First-principles data

Crystal  Case  Method  Minimum Hirshfeld spin population on a single dimethylamido ligand  Highest Hirshfeld spin population of any NMe2 group
gaseous SnMe(NMe2)3⁻  doublet, anion of: tris(dimethylamido)(methyl)tin  ωB97X-D3(BJ)  0.02  0.26